Compound & Symmetry & System & Functional & Remark & Isotropic hyperfine coupling constant of ¹⁷⁷Hf [MHz] & ¹⁷⁷Hf anisotropic hyperfine parameter b (A∥ = a + 2b) [MHz] \\
\hline
monoclinic HfO2 & P21/c & La on Hf's site next to W on Hf's site, charge -2, spin 3/2, about C1 symmetry, nucleus: Hf with 7 O at 2.06 to 2.19 Å, 3.2 Å from the atom with the most spin & HSE & hardly checked against measurements for such a metal; the isotropic part lacks core polarization & 7.53 & -0.14 \\